* H substituted for a single top-layer Si atom at the Ru/Si-terminated (110) face of CsCl-structured RuSi, side-of-vacancy site for H, vacancy formation energy included: rev-vdW-DF2 H height above the topmost atoms of the clean surface 0.56 angstrom, displacement Δr of H from its nominal lattice site 1.48 angstrom, shortest H–Ru distance 1.81 angstrom, AIM atomic charge q_H -0.21 e, maximum host-atom displacement 0.13 angstrom
* transition state of hydrogen in-diffusion at the aluminum-terminated Al3Ta(110) surface, hydrogen coverage 1.4 nm⁻², connecting the most favorable sites at most 2.15 Å and 2.15–5 Å beneath the surface: rev-vdW-DF2 H height above the topmost atoms of the clean surface -1.68 angstrom, shortest H–Al distance 1.78 angstrom, shortest H–Ta distance 1.86 angstrom, AIM atomic charge q_H -1.04 e
* the transition state for diffusion of H into the Mo(100) surface, 1.3 H atoms/nm², between its most stable site up to 2.15 Å deep and that 2.15 to 4.3 Å deep: rev-vdW-DF2 H height above the topmost atoms of the clean surface -1.77 angstrom, shortest H–Mo distance 1.77 angstrom, AIM atomic charge q_H -0.47 e
* atomic H on the ferromagnetic Ni(100) surface, 1.8 H atoms/nm², most stable site: rev-vdW-DF2 H height above the topmost atoms of the clean surface 0.64 angstrom, shortest H–Ni distance 1.84 angstrom, AIM atomic charge q_H -0.22 e, change in the total magnetic moment of the slab -0.4 μ_B